Calculated properties

Ba2SrTi3O9 (space group P4/mmm), -1% uniaxial deformation along [001]
functional: r2SCAN
energy relative to the unstrained cell: 1.077 meV/atom
uniaxial stress, positive in tension: -2.809 GPa

Mo4SSe4Te3 (space group P3m1), +3% equibiaxial strain in (0001), other strain components zero
functional: PET-OMat-S+D3(BJ) (machine-learned potential)
energy relative to the unstrained cell: 22.95 meV/atom
mean in-plane stress, positive in tension: 5.492 GPa